Computed values

Within MS1, Ag<sub>2</sub>GeMgSe<sub>4</sub> [#1] is found to have a hole mass (harmonic mean over directions) of 0.323 m_e and a median energy of the optical transitions of 4.316 eV.
Within LDA, FH<sub>5</sub>SnTl<sub>2</sub> [#107] (remark: doubtful) is found to have a hole mass (harmonic mean over directions) of 0.791 m_e.
Within r²SCAN, Bi<sub>3</sub>Li<sub>4</sub>SbSr<sub>4</sub> [#107] is found to have a hole mass (harmonic mean over directions) of 0.236 m_e.
β-Lu<sub>2</sub>O<sub>7</sub>Si<sub>2</sub> (+3.38% shear strain between [001] and [010]) was studied in r2SCAN+rVV10+SOC, where its hole mass (harmonic mean over directions) equals 3.017 m_e, its energy relative to the unstrained cell equals 3.464 meV/atom and its shear stress equals 2.644 GPa.
Cu<sub>2</sub>NbO<sub>6</sub>V [#146] (-3% uniaxial strain along [0001]) was studied in PBEsol (remark: doubtful), where its hole mass (harmonic mean over directions) equals 2.536 m_e.
Within r2SCAN+D3(BJ), Br<sub>3</sub>I [#2] is found to have a hole mass (harmonic mean over directions) of 1.780 m_e.
CH<sub>3</sub>Cl [#36] was studied in rev-vdW-DF2 (remark: doubtful), where its hole mass (harmonic mean over directions) equals 2.275 m_e.
Within TASK, C14H10As4 [P-1] is found to have a hole mass (harmonic mean over directions) of 0.743 m_e.